{"compound": "SnBeSe2", "space_group": "P6_3mc", "method": "DFT (LDA)", "atomic volume [A^3/atom]": 21.9}
{"compound": "HfW2S6", "space_group": "P-31m", "method": "optPBE-vdW", "atomic volume [A^3/atom]": 20.0}
{"compound": "TiTaWGa", "space_group": "F-43m", "method": "DFT-r2SCAN", "atomic volume [A^3/atom]": 16.2}
{"compound": "YTi2N3", "space_group": "I4/mmm", "system": "at p = 6 GPa", "method": "SevenNet-0 (machine-learned potential)", "atomic volume [A^3/atom]": 11.1}